DFT results

orthorhombic Ni3Rh3Ga2 in Pmmm, orthorhombic / r2SCAN meta-GGA / elastic constant (C11): 373 GPa / elastic constant (C12): 93.0 GPa / elastic constant (C13): 196 GPa / elastic constant (C22): 330 GPa / elastic constant (C23): 173 GPa / elastic constant (C33): 256 GPa
monoclinic Sr2CdRhO6 in P2_1/c, monoclinic / r2SCAN meta-GGA / electron density of states mass: 11 m_e / effective density of conduction states at 300 K: 9.8e+20 per cm³ / distance to the next conduction band of its spin: 0.00 eV / hole mass: 8.2 m_e / hole density of states mass: 11 m_e / effective density of valence states at 300 K: 9.5e+20 per cm³